DFT results

Tetrakis(dimethylamido)hafnium adsorbed on a full inhibitor layer of ethanol (bound by EtOH + OH* → C2H5O* + H2O; 5.4 per nm²) on amorphous Al2O3 with 7.2 OH per nm² (1.11 nm² cell) was studied in r²SCAN+rVV10 (remark: one patch of a glass that a learned potential made; the slab has a lower form), where its closest H···O contact, H of the molecule to O of an inhibitor equals 2.42 Å, its height of the precursor Hf atom above the topmost heavy atom of the undisturbed layer equals 1.9 Å and its q_Bader of the adsorbed molecule equals 0.02 e.
Within r²SCAN+rVV10, bis(cyclopentadienyl)dihydridomolybdenum adsorbed on a full inhibitor layer of acetylacetone (enol) (bound by Hacac + NH2* → C5H7O2* + NH3; 3.4 per nm²) on a-Si3N4 slab terminated by NH2 (4.3 nm⁻²) and NH (4.3 nm⁻²) (1.16 nm² surface unit cell) (remark: one patch of a glass that a learned potential made; the slab has a lower form) is found to have a closest H···O contact, H of the molecule to O of an inhibitor of 2.38 Å, a height of the precursor Mo atom above the topmost heavy atom of the undisturbed layer of 2.5 Å and a q_Bader of the adsorbed molecule of 0.00 e.